Calculated properties

- TiNiSi4 (space group Amm2, no. 38), 2 GPa: r2SCAN DOS within ~0.2 eV of E_F 0.509 states/eV per atom
- TiCrAlC (space group P63mc, no. 186): LDA DOS within ~0.2 eV of E_F 0.575 states/eV per atom
- Li2Ca2SbAs (space group Pmm2, no. 25): PBE DOS within ~0.2 eV of E_F 0.188 states/eV per atom
- Cs2CuScBr6 (space group P4/mmm, no. 123): PBEsol DOS within ~0.2 eV of E_F 0.127 states/eV per atom
- Ba2TiTaO6 (space group P4/mmm), +1.6% uniaxial strain along [001]: r2SCAN DOS within ~0.2 eV of E_F 0.242 states/eV per atom, strain energy E_s 2.420 meV/atom, longitudinal stress in uniaxial tension (+) or compression (−) 3.790 GPa
- B2 AlRu: RPBE DOS within ~0.2 eV of E_F 0.841 states/eV per atom, average v_F 5.296 10⁵ m/s
- CoCu (space group P-6m2), +0.8% uniaxial strain along [11-20]: PBEsol DOS within ~0.2 eV of E_F 1.038 states/eV per atom, average v_F 3.127 10⁵ m/s, spin polarization P close to the Fermi level -67.86 %, maximum atom-resolved spin moment 1.694 μB, strain energy E_s 0.245 meV/atom
- InIO3 (space group P63, no. 173): PBE (remark: doubtful) DOS within ~0.2 eV of E_F 0.356 states/eV per atom
- Ir4CdAlB4 (space group C2/m, no. 12): r2SCAN DOS within ~0.2 eV of E_F 0.222 states/eV per atom
- W3Ge2Si4 (space group Cm, no. 8): optB86b-vdW (remark: doubtful) DOS within ~0.2 eV of E_F 0.114 states/eV per atom
- W3Ti2 (space group Fmmm, no. 69): r2SCAN DOS within ~0.2 eV of E_F 1.091 states/eV per atom
- CsCl-type TiCo: LDA DOS within ~0.2 eV of E_F 1.331 states/eV per atom, average v_F 3.236 10⁵ m/s, maximum atom-resolved spin moment 0.000 μB